DFT results

Crystal, Case, Functional, Remark, Result
GaAlAs2 (P-4m2) with Zn on 6.25% of the Ga sites (6.8×10²⁰ cm⁻³), "ordered alloy, periodic array of neutral dopants, at the undoped r2SCAN lattice, no spin-orbit coupling", TASK on r2SCAN geometries, the same calculation in HSE06 missed its lab check, "computed bandgap shift upon doping, measured between the host-like band edges -0.017 eV"
"monoclinic Hf0.5Zr0.5O2 (P21/c) alloyed with Sr and Ta at 3.12% and 6.25% of the metal sites, respectively", "stress-free, one quasi-random Zr15Hf14Ta2SrO64 cell", r2SCAN+rVV10, -, average effective coordination number of Ta 6.7; mean interatomic distance from Ta to its bonded neighbors 2.047 Å; average effective coordination number of Hf 6.7; mean interatomic distance from Hf to its bonded neighbors 2.128 Å; average effective coordination number of Zr 6.7; mean interatomic distance from Zr to its bonded neighbors 2.140 Å